First-principles data

- Hf$_2$V$_3$Rh in R$\bar{3}$m, biaxially strained by +1% in the (0001) plane: vdW-DF2 mean density of states in a window of roughly ±0.2 eV centred on E$_F$ 0.743 states/eV per atom
- CdTi2Mo in P4/mmm: MS-B86bl mean density of states in a window of roughly ±0.2 eV centred on E$_F$ 0.883 states/eV per atom, mean carrier speed at the Fermi energy 3.040 10⁵ m/s
- TiMnInC in P6$_3$mc: PBEsol+SOC mean density of states in a window of roughly ±0.2 eV centred on E$_F$ 0.816 states/eV per atom, maximum site-projected spin moment 2.454 Bohr magnetons, maximum absolute local orbital moment 0.013 Bohr magnetons
- Pt2AgAuGa4 in Pm, +2% biaxial strain in the (010) plane: vdW-DF3-opt2 mean density of states in a window of roughly ±0.2 eV centred on E$_F$ 0.253 states/eV per atom
- Y$_2$Pt$_6$B in Fm$\bar{3}$m: HSE06 mean density of states in a window of roughly ±0.2 eV centred on E$_F$ 0.605 states/eV per atom
- Ti$_6$CrSb$_2$ in Amm2, uniaxial [001] strain of +2%, laterally clamped: OFR2 mean density of states in a window of roughly ±0.2 eV centred on E$_F$ 1.063 states/eV per atom
- MnTeS$_2$ in R$\bar{3}$m, biaxially strained by +2% in the (0001) plane: r²SCAN-L mean density of states in a window of roughly ±0.2 eV centred on E$_F$ 0.792 states/eV per atom, mean carrier speed at the Fermi energy 3.415 10⁵ m/s, spin polarisation of the electronic states near the Fermi level -40.61 %, maximum site-projected spin moment 2.190 Bohr magnetons
- Fe2PtNiN in P4/mmm, tetragonal, at a pressure of 10 GPa: HSE06 mean density of states in a window of roughly ±0.2 eV centred on E$_F$ 0.263 states/eV per atom, spin polarisation of the electronic states near the Fermi level -51.16 %, maximum site-projected spin moment 3.083 Bohr magnetons
- Sr2ScPt4Ga3 in P-4m2: mBEEF mean density of states in a window of roughly ±0.2 eV centred on E$_F$ 0.452 states/eV per atom
- Mg$_2$Sc$_2$Ta in I4/mmm: LDA mean density of states in a window of roughly ±0.2 eV centred on E$_F$ 1.025 states/eV per atom
- HfPt$_2$ in I4/mmm: r2SCAN mean density of states in a window of roughly ±0.2 eV centred on E$_F$ 0.501 states/eV per atom, mean carrier speed at the Fermi energy 4.675 10⁵ m/s
- V3Cr2C2N3 in R3m: PBEsol mean density of states in a window of roughly ±0.2 eV centred on E$_F$ 0.803 states/eV per atom, spin polarisation of the electronic states near the Fermi level 22.40 %, maximum site-projected spin moment 2.075 Bohr magnetons
- HfWS$_2$Se$_2$ in P$\bar{3}$m1: r²SCAN+rVV10 mean density of states in a window of roughly ±0.2 eV centred on E$_F$ 0.255 states/eV per atom, VRH shear modulus G 31.99 GPa, VRH Young's modulus 76.28 GPa, stiffness matrix element C11 151.0 GPa, stiffness matrix element C12 20.54 GPa, stiffness matrix element C13 11.89 GPa
- TiNbN in P4/nmm: rSCAN mean density of states in a window of roughly ±0.2 eV centred on E$_F$ 0.422 states/eV per atom
- La2Ni2Au in Cmmm: vdW-DF-C09 mean density of states in a window of roughly ±0.2 eV centred on E$_F$ 0.803 states/eV per atom
- Ti$_5$C$_4$ in I4/m, at the lattice parameters of Ti$_5$N$_4$: r2SCAN mean density of states in a window of roughly ±0.2 eV centred on E$_F$ 0.263 states/eV per atom
- Fe2Co2Al3Si in P4/mmm, +2% uniaxial strain along [001]: MS-PBEl mean density of states in a window of roughly ±0.2 eV centred on E$_F$ 0.516 states/eV per atom, spin polarisation of the electronic states near the Fermi level -32.03 %, maximum site-projected spin moment 0.454 Bohr magnetons
- HfNbPtS6 in P3m1, +1% uniaxial strain along [11-20]: rev-vdW-DF2 mean density of states in a window of roughly ±0.2 eV centred on E$_F$ 0.292 states/eV per atom, elastic strain energy 0.821 meV per atom, uniaxial stress σ (positive in tension) 1.389 GPa
- YRu$_2$Cd$_3$ in P6/mmm, at p = 15 GPa: r2SCAN mean density of states in a window of roughly ±0.2 eV centred on E$_F$ 0.833 states/eV per atom
- AlTa2Nb4 in C2/m: r2SCAN mean density of states in a window of roughly ±0.2 eV centred on E$_F$ 0.903 states/eV per atom
- BaAuSn$_3$ in I4mm: PBEsol+D3(BJ) mean density of states in a window of roughly ±0.2 eV centred on E$_F$ 0.289 states/eV per atom
- Hf5C4N in R-3m: PBEsol mean density of states in a window of roughly ±0.2 eV centred on E$_F$ 0.155 states/eV per atom, VRH shear modulus G 198.4 GPa, VRH Young's modulus 472.2 GPa, stiffness matrix element C11 515.6 GPa, stiffness matrix element C12 118.4 GPa, stiffness matrix element C13 129.9 GPa
- AlBPSb in Pm, biaxially strained by -3% in the (001) plane: PBEsol mean density of states in a window of roughly ±0.2 eV centred on E$_F$ 0.204 states/eV per atom, elastic strain energy 11.11 meV per atom, mean in-plane normal stress in the tension-positive convention -3.004 GPa
- TiTaAl in P6$_3$/mmc: HSE06 mean density of states in a window of roughly ±0.2 eV centred on E$_F$ 0.215 states/eV per atom